compound, symmetry, case, method, remark, result
NiV, "P4/mmm, no. 123", -, the RPA on formation and cohesion (on r2SCAN's orbitals), -, E_f (RPA) -0.14 eV/atom
Al8Ni7Sr, "R3m, no. 160", compare: mixture, RPBE, -, RPBE equilibrium volume 15.11 Å³ per atom; formation energy computed using the RPBE functional -0.543 eV/atom
Na3LiC4O8, "P-1, no. 2", -, "derived from HSE06, and from the study of self-trapping (r2SCAN+rVV10, with the carrier's self-interaction removed), with any spin-orbit correction", -, "calculated conduction band minimum relative to the small hole polaron level, with any spin-orbit correction to Eg 1.54 eV"
Ba4Sb2O, "Pcca, no. 54", -, SCAN, -, net magnetization 0.00 μB per atom
Ag3AuIn2S6O24, "C2/m, no. 12", -, r2SCANh, -, net magnetization 0.00 μB per atom
TlLa4AlTiTa4O20, P21, -, DFT-r2SCAN, -, formation energy per atom -3.28 eV/atom
Hf4MgC3N2, "R-3m, no. 166", -, DFT-r2SCAN, -, B0 221 GPa
NiCo2Nb2TiSi3, "Pnma, no. 62", "(031) surface, nonmagnetic calculation", DFT-r2SCAN, -, γ_surf 3.04 J m-2
cubic perovskite barium lithium fluoride, -, -, DD-r2SCANH with spin-orbit coupling, -, "bandgap difference (lowest direct − fundamental, DD-r2SCANH) 0.00 eV"
LaLiTe2, "P3m1, no. 156", -, r2SCAN+rVV10, -, net magnetization 0.00 μB per atom
BSe (boron monoselenide), "R3m, no. 160", -, r2SCAN+D4, -, formation energy per atom -0.21 eV/atom
CuY2ErO6, "C2/m, no. 12", (100) surface, DFT-r2SCAN, may be polar, γ_surf 1.35 J m-2
CuBaSeF, "P4/nmm, no. 129", -, DFT-r2SCAN, -, mean atomic volume 20.4 Å³ per atom
PdBaSi, "P213, no. 198", (210) surface, DFT-PBEsol, -, γ_surf 0.98 J m-2
Pb2SrS3, "C2/m, no. 12", -, HSE06 with spin-orbit coupling, -, calculated band-gap energy 1.67 eV
Ta5Si11, "C222, no. 21", -, DFT-r2SCAN, -, calculated band-gap energy 0.00 eV
Hf2Zr2Hg2C3, P-3m1, "(0001) surface, slab: large", "BEEF-vdW, on RPBE's structures", -, energy of adsorption Ead of oxygen at the BEEF-vdW level 1.47 eV
Sr6AlZr2Ge2TaO18, "I4/m, no. 87", interstitial H atom, DFT-r2SCAN, -, H–host binding energy for a single guest atom -2.89 eV; excess volume of the cell with one added H atom over the pristine cell 5.8 Å³; ΔM_tot of the cell on adding one H atom 1 μB
Hf8N5, "P-4m2, no. 115", -, DFT-r2SCAN, -, G 92 GPa; tensile modulus 242 GPa
CdBi2GeO6, "Pc, no. 7", -, r2SCANh, -, net magnetization 0.00 μB per atom
RbAgZrSeS2, P21/m, -, a fit to the RPA's screening (on r2SCAN's bands), -, range-separation parameter of the model dielectric function 1.24 Å⁻¹
Ga2Rh2Ca, "I4/mmm, no. 139", (105) surface, DFT-r2SCAN, -, γ_surf 1.30 J m-2
ZrMg4S5, "P63/mmc, no. 194", -, DFT-r2SCAN, -, ρ 3.29 g/cm3; E_compound − E_competing phases 35 meV per atom; atomisation energy per atom 4.41 eV/atom
MoSi62N, "R3m, no. 160", -, DFT-r2SCAN, -, G 65 GPa; tensile modulus 159 GPa
Ta3AuBi12O28, "P1, no. 1", (110) surface, DFT-r2SCAN, perhaps lowered by a distortion, γ_surf 0.62 J m-2
InAlP2, P-4m2, -, "HSE06 with spin-orbit coupling where it matters, at 300 K", -, "m*_DOS,h (HSE06) 0.59 m₀"
AlBe2LiTe4, "I-42m, no. 121", -, DFT-r2SCAN, -, calculated band-gap energy 2.50 eV
InBH4, F-43m, -, r2SCAN+rVV10, -, G 7 GPa; tensile modulus 18 GPa
Bi4Sn2Pt3Rh3, "P-3m1, no. 164", -, r2SCAN+rVV10, -, mean atomic volume 20.9 Å³ per atom
La2BaSi28N40, "P1, no. 1", -, DFT-r2SCAN, -, ρ 3.44 g/cm3; E_compound − E_competing phases 60 meV per atom; atomisation energy per atom 5.97 eV/atom
Al8IrNi8Si2, "R-3m, no. 166", -, DFT-r2SCAN, -, G 83 GPa; tensile modulus 215 GPa
BiCa3I3, "P21/m, no. 11", -, r2SCAN+rVV10, -, ρ 4.48 g/cm3; E_compound − E_competing phases 13 meV per atom; atomisation energy per atom 3.52 eV/atom